PBEsol predicts that CoNiAl4O8 [No. 216] (remark: not the ground state) has a lowest zone-centre optic mode frequency (negative when imaginary) of 184.9 1/cm.
SOGGA11 gives CoWAs2 [No. 194] a lowest zone-centre optic mode frequency (negative when imaginary) of 84.85 1/cm.
SevenNet-0 (machine-learned potential) gives Rh4CoAl5 [No. 123] a lowest zone-centre optic mode frequency (negative when imaginary) of 58.62 1/cm.
PET-MAD-S 1.6 (machine-learned potential) predicts that In7Pb5 [No. 25] has a lowest zone-centre optic mode frequency (negative when imaginary) of 12.86 1/cm.